DFT results

According to PBEsol+D3, orthorhombic BaCl$_2$(010) (space group Pnma) (4.7 Å thick film) has an E$_{vac}$ − E$_{CBM}$ of 2.29 eV.
According to PBEsol, Ti$_\text{Al}^{0}$ (site 4 of 5) in Al10 Mo1 Ti1 (space group P312) (36-atom simulation cell, with respect to the elemental phases) (remark: doubtful: it includes the strain energy of another functional's geometry) has a formation energy E$_f$ of -0.74 eV.
At the RPBE level, the (100) surface of HfTiCu2Ge2 (space group I4mm) (7.4 Å film) shows an E$_{vac}$ − E$_F$ of 4.16 eV.
At the LDA level, N$_\text{O}$ (next to 1 Ge and 2 Si) in Ge1 O4 Si1 (space group Pmn2$_1$) (12.5% N-doped) shows a total spin moment per cell of 0.997 μ_B and a largest local spin magnetic moment μ$_{spin}$ of 0.298 μ_B.
According to PBEsol, Al1 Ga4 Sb5 (space group R3m) has an a of 4.328 Å, a cell length c of 52.87 Å, a theoretical density of 5.311 g cm⁻³, an average nearest-neighbour interatomic distance of 2.646 Å and a shortest interatomic distance d$_{min}$ of 2.643 Å.
According to EAM (force field), body-centered cubic Ta(001) (13.3 Å thick film) has a surface energy γ of 2.28 J/m2. Measurements on Ta (Im-3m) find a mean surface energy of 2.5 J/m² (at the melting point).
At the optB86b-vdW level, a neutral Ga-on-In antisite in InGaO3 (space group R32) (40-atom cell, from the pure elements) (remark: doubtful: it includes the strain energy of another functional's geometry) shows a formation energy E$_f$ of -0.85 eV.
At the PBE+D3 level, Sn$_\text{Ga}$ (site 2 of 2) in Al1 Ga2 P3 (space group P3m1) (1 out of 8) shows a computed largest energy gap near the Fermi level of 1.280 eV and a computed HOMO-LUMO gap of 0.000 eV.
According to r2SCAN, Mg$_\text{In}$ (site 2 of 3) in Al1 As1 In1 P1 (space group Pm) (1 out of 6) has a ΔE$_{sub}$ of 0.15 eV.
At the LDA level, hexagonal MnNiGe(11$\bar{2}$0) (4.1 Å thick film) shows an E$_{vac}$ − E$_F$ of 4.60 eV.
At the PBE level, Hf3 N5 Zr2 (space group C2/m) shows an a of 10.70 Å, a lattice constant b of 3.218 Å and a cell length c of 7.915 Å.
At the r2SCAN+D3(BJ)-ATM level, In$_\text{Zn}$ in Mg5 O7 Zn2 (space group C2/m) (1 out of 6) shows a computed largest energy gap near the Fermi level of 3.281 eV and a computed HOMO-LUMO gap of 0.000 eV.
At the PET-MAD-S 1.6 (machine-learned potential) level, W2TiMoSe8 (space group Pmm2) (remark: doubtful: it includes the strain energy of another functional's geometry) shows a heat of formation of -0.77 eV atom⁻¹.
According to MACE-MPA-0 (machine-learned potential), Ba1 In1 O6 Sr1 Ta1 (space group I4/mmm) has an atomic volume of 14.6 Å³ per atom.
At the PBEsol level, Na2 Sb2 Se3 Te1 (space group Pm) shows a mean separation ⟨d⟩ between tellurium and its 6 closest neighbors of 3.076 Å and a mean separation ⟨d⟩ between selenium and its 6 closest neighbors of 2.966 Å.
According to PBE, Ba3 Ge2(100) (space group P4$_3$2$_1$2) (12.5 Å thick film) (remark: doubtful: it includes the strain energy of another functional's geometry) has a surface energy γ of 0.52 J/m2.
According to PBE, Al1 As3 Ga4 P2(100) (space group I$\bar{4}$m2) (5.9 Å thick film) has an E$_{vac}$ − E$_{CBM}$ of 4.94 eV.
According to EAM (force field), B2 NiAl(110) (12.2 Å thick film) has a surface energy γ of 1.89 J/m2.
According to PBE, F$_\text{O}$ in Au1 O2 Y1 (space group P6$_3$/mmc) (-1.5% biaxial strain in the (0001) plane, 1/16 doping) has an a of 3.528 Å, a cell length c of 12.37 Å, an average nearest-neighbor distance at the 4-coordinate dopant site of 2.330 Å and an atomic volume change ΔΩ/Ω$_0$ of 1.052 %.
According to PBEsol, Ba1 Fe2 P2(101) (space group I4/mmm) (3.6 Å thick film) (remark: doubtful) has a VBM depth below vacuum of 4.29 eV.
According to PBE, W$_\text{Mo}$ in Cr3Si-type Mo$_3$Si (4.17% W-doped) has an average DOS within approximately ±0.4 eV of the Fermi level of 0.477 states/eV per atom.
At the SCAN level, Ag4 In5 Sn3 (space group Cm) (remark: doubtful: it includes the strain energy of another functional's geometry) shows a heat of formation of 0.01 eV atom⁻¹.
According to PBEsol+D3(BJ), Cd1 Mg1 Se10 Zn8 (space group Pm) has a CBM effective mass of 0.10 m0.
According to PBEsol, ZB InP(110) (6.2 Å thick film) has a VBM depth below vacuum of 5.21 eV. Measurements on it find an ionisation energy of 5.77 eV (single crystal, (110) face, 1x1 surface).
At the PBE level, the (100) surface of SiGeN2O (space group P21) (14.5 Å film) shows a computed smallest direct gap of 2.921 eV.
At the revPBE level, v$_\text{Hf}^{0}$ in a sheet of Hf1 S2 (36-atom supercell) shows a VBM depth below vacuum of 6.36 eV.
According to PBEsol, a (0001) slab of Ti (roughly 9 angstroms thick) has an E$_{vac}$ − E$_F$ of 4.55 eV.
According to HSE06@PBE, ferroelectric LiTaO$_3$(11$\bar{2}$0) (space group R3c) (10.4 Å thick film) has a computed E$_{gap}$ of 5.27 eV. Measurements on bulk LiTaO3 (R3c) find a band gap of 4.6 eV.
According to LDA, Sb$_\text{Mo}$ (next to 3 S and 3 Te) in Mo2 S1 Se2 Te1 (space group P3m1) (25% Sb-doped) has a computed HOMO-LUMO gap of 0.000 eV.
At the PBE+D3(BJ) level, Cd2 S1 Se1 (space group P3m1) shows a computed smallest direct gap of 0.669 eV.
At the PBE level, Ti2GeO6 (space group C2) shows a mean separation ⟨d⟩ between germanium and its 4 closest neighbors of 1.761 Å and a mean separation ⟨d⟩ between titanium and its 4 closest neighbors of 1.821 Å.
According to PBE, eta-AuSn$_4$(001) (space group Ccce) (13.1 Å thick film) has an E$_{vac}$ − E$_F$ of 4.24 eV.